Simulation summary

Calculations on a Ga atom (with a share of the trapped electrons; neighbours O at 1.83, 1.93 and 2.04 Å; nearest metal In at 2.81 Å; 1.52 Å from the defect) at an O vacancy (charge 0; the missing O was bonded to 1 In and 2 Ga; nearest metals Ga at 1.5 Å, In at 1.9 Å, Ga at 2.7 Å, Zn at 3.2 Å and Zn at 3.3 Å) in amorphous InGaZnO4 of low density (4.75 g/cm³) with HSE06 ΔSCF on r²SCAN geometries (remark: not checked against measurements; a learned potential made the glass) yield a Ga 2p core-level shift (CLS) from the mean Ga binding energy in the pristine film of -0.55 eV.

Calculations on a Sb-for-Ga substitution (SbGa) in beta-gallia (charge +2, on the Ga site with 6 O at 1.94 to 2.07 Å, atom: Ga with 6 O at 1.90 to 2.18 Å, 3.1 Å from the defect) with r²SCAN ΔSCF (remark: such values missed their lab check, which had only other elements) yield a gallium 2p core-electron binding energy minus its value at the same site in the defect-free lattice of 0.93 eV, a Ga 2p core-level shift with respect to the site-averaged pristine bulk value of 0.89 eV, a Ga 2p initial-state CLS vs. the equivalent site in defect-free bulk of 0.94 eV and a ΔE<sub>B</sub>(Ga 2p) due to final-state effects (vs. the same site in the pristine host) of -0.01 eV.

Calculations on a Ga atom (with a share of the trapped electrons; neighbours O at 1.89, 1.94 and 1.97 Å; nearest metal Zn at 2.36 Å; 2.51 Å from the defect) at interstitial H (charge -1; as a hydroxyl; nearest metals Ga at 2.3 Å, Ga at 2.5 Å, Ga at 2.6 Å, Zn at 3.1 Å and Zn at 3.1 Å) in amorphous Ga-Zn mixed oxide with a molar Ga-to-Zn ratio of 1:2 with HSE06 ΔSCF on r²SCAN geometries (remark: not checked against measurements; a learned potential made the glass; metals trap two of the electrons, and in HSE06 such forms are almost never as stable as charge +1; without the cell's charged background, about 0.2 eV higher per unit of positive charge) yield a Ga 2p core-level shift (CLS) from the mean Ga binding energy in the pristine film of -0.86 eV.

Calculations on a Ga atom (with a share of the trapped electrons; neighbours O at 1.88, 1.90 and 2.03 Å; nearest metal Zn at 2.47 Å; 1.57 Å from the defect) at an O vacancy holding one H (charge -1; as H on metal; the missing O was bonded to 1 Ga and 3 Zn; nearest metals Ga at 1.6 Å, Zn at 1.6 Å, Ga at 2.0 Å, Ga at 3.2 Å and Ga at 3.3 Å) in amorphous In-Ga-Zn-O (In:Ga:Zn = 1:3:2) with HSE06 ΔSCF on r²SCAN geometries (remark: not checked against measurements; a learned potential made the glass; it may ionize in a larger cell; metals trap two of the electrons, and in HSE06 such forms are almost never as stable as charge +1; without the cell's charged background, about 0.2 eV higher per unit of positive charge) yield a Ga 2p core-level shift (CLS) from the mean Ga binding energy in the pristine film of -0.89 eV.